Calculations on Cs2Se5 [P212121, orthorhombic] with HSE06, with r²SCAN's spin-orbit correction yield a calculated bandgap of the photodiode absorber of 1.68 eV.

With DFT-r2SCAN, we obtain for Sc2OsPb [P4/mmm, tetragonal] a total magnetic moment per atom of 0.00 μB/atom.

Calculations on Ca6TiO8 [Fm-3m, cubic] with r²SCAN+rVV10 yield a density of 3.34 g/cm^3, a formation energy ΔEcp relative to the most competing phases of 22 meV atom⁻¹ and an E_coh of 6.07 eV per atom.

With DFT-r2SCAN, we obtain for K2Cd(CO3)2 [R-3m] a density of 3.53 g/cm^3, a formation energy ΔEcp relative to the most competing phases of 0 meV atom⁻¹ and an E_coh of 4.92 eV per atom.

With r²SCAN+U, we obtain for MgMnP2O7 [C2] a density of 3.47 g/cm^3 and a formation energy ΔEcp relative to the most competing phases of -4 meV atom⁻¹.

With Boltzmann equation in r²SCAN+U, we obtain for LiNiAsO4 [Imma, orthorhombic] (remark: without scattering by spins) a lattice thermal conductivity anisotropy κ_max/κ_min at 300 K (r2SCAN+U, BTE) of 1.55, a r2SCAN+U BTE phonon thermal conductivity κph in the direction of poorest heat conduction at 300 K of 8.90 W/(m K), a directionally averaged κL at 300 K (BTE, r2SCAN+U) of 10.91 W/(m K) and a κl,avg at T = 300 K and grain size d = 20 nm from r²SCAN+U of 4.5 W/(m K).

With DFT-PBEsol, we obtain for the (211) facet of Sc2AgSi2 [P4/mbm, tetragonal] a workfunction of 4.00 eV.

With the Boltzmann equation for a metal (r²SCAN, scaled by Ziman's formula, with PBEsol's spin-orbit correction), we obtain for Sc4GeTe3 [R3m, rhombohedral] (spin-orbit: if heavy) a ρph(77 K) from Ziman's formula (r2SCAN, with any SOC correction) of 8.37 micro-ohm cm.

With r²SCAN+rVV10, we obtain for the (13-2) surface of P2Se5 [P21/c] a γ_surf of 0.18 J/m^2.

With DFT-r2SCAN, we obtain for Ca3CdSn3 [C2/m, monoclinic] a calculated Eg of 0.00 eV.

Calculations on LiBeSb [P63mc, hexagonal] with DFT-r2SCAN yield a BTE-calculated LTC along the a axis at 300 K using r2SCAN of 8.87 W/(m K), a κL along b at 300 K (r2SCAN, phonon BTE) of 8.87 W/(m K), a κph ∥ c (300 K, BTE, r2SCAN) of 10.53 W/(m K), a cutoff MFP giving half of the total lattice thermal conductivity at 300 K by the BTE with the r2SCAN meta-GGA of 40.3 nm, an average lattice thermal conductivity κL at 300 K without isotope scattering (Boltzmann transport equation, r2SCAN) of 9.60 W/(m K) and a four-phonon (4ph) share of scattering among the phonons responsible for heat transport at 300 K from the Peierls–Boltzmann equation in r2SCAN of 16.5 %.

Calculations on Y3N2 [R-3m] with r²SCAN+rVV10 yield an elastic shear modulus of 50 GPa and a Young modulus of 128 GPa.

Calculations on ScInS3 [I41/amd, tetragonal] with DD-r²SCANH with spin-orbit coupling yield a calculated Eg of 2.80 eV.

Calculations on the (001) surface of KNbS5 [P21/c] with DFT-r2SCAN yield a γ_surf of 0.14 J/m^2.

With PBEsol with the coupling to phonons, we obtain for Ca3Al4Si6 [P-3m1, trigonal] a Sommerfeld coefficient of 6.95 mJ/(mol K²).

With DFT-r2SCAN, we obtain for B2 HfRu [Pm-3m, cubic] a root mean square Fermi velocity of 8.34 10⁵ m/s, an unscreened plasma frequency along a of 4.26 eV, a plasma frequency ωp along b of 4.26 eV and a c-axis plasma frequency of 4.26 eV.